Computed values

At the PET-OMat-S (machine-learned potential) level, Ga2Al5Bi7 (R3m) shows an average volume per atom of 33.7 Å³/atom.
At the HSE06+D3 level, Te2O2SeS (Pm) (-1% biaxial strain in the (001) plane) shows a calculated VBM–CBM gap of 2.40 eV.
According to r2SCAN+rVV10, W2Mo2Se3Te5 (Cm) has a lattice parameter a of 28.33 Å, a b of 3.456 Å, a c-axis length of 5.981 Å, a mass per unit volume of 8.322 g/cm³, an average distance from each atom to its closest neighbor of 2.615 Å and a lattice angle β of the conventional cell of 102.2 degrees.
At the r2SCAN+rVV10 level, C10H10O2S2 (C2/c) shows an electron effective mass of 2.29 m_e.